HSE06 ΔSCF on r²SCAN geometries predicts that the (V_{O}–Na_{Sn}) defect complex in α-OSn (space group P4/nmm, tetragonal) (charge +1, atom: Na with 3 O at 2.27 to 2.31 Å, part of the defect) (remark: such values missed their lab check, which had only other elements) has a Na 1s BE shift referenced to the sodium-on-tin defect with charge -1 of 0.80 eV.